First-principles data

Σ13 (510)[001] symmetric tilt grain boundary in rock-salt MgO; PBEsol (remark: from thin grains and few k-points, so it can be tenths of an eV off); EHO − E_VBM(bulk): 0.01 eV; lowest unoccupied level relative to the bulk conduction band minimum: -1.09 eV
Σ51 (551)[1-10] symmetric tilt grain boundary in diamond-cubic C; r²SCAN (remark: from thin grains and few k-points, so it can be tenths of an eV off); EHO − E_VBM(bulk): -0.03 eV; lowest unoccupied level relative to the bulk conduction band minimum: -0.70 eV
Σ75 (7-51)[11-2] symmetric tilt grain boundary in diamond-cubic Ge; r²SCAN (remark: from thin grains and few k-points, so it can be tenths of an eV off); EHO − E_VBM(bulk): -0.11 eV; lowest unoccupied level relative to the bulk conduction band minimum: -0.12 eV
Σ3 (110)//(114) asymmetric [1-10] tilt grain boundary in cubic diamond Si; r²SCAN (remark: from thin grains and few k-points, so it can be tenths of an eV off; may depend on the cell's size); EHO − E_VBM(bulk): 0.16 eV; lowest unoccupied level relative to the bulk conduction band minimum: -0.06 eV